TaRh3Co3Al (Amm2) by DFT (r2SCAN) → DOS within ~0.4 eV of EF 0.955 states/eV per atom
monoclinic MoCrAsP3 (Cm) by hybrid DFT (HSE06) → DOS within ~0.4 eV of EF 0.153 states/eV per atom, MoCrAs4–MoCrP4 mixing energy (Cm endmembers as reference) 39.84 meV/atom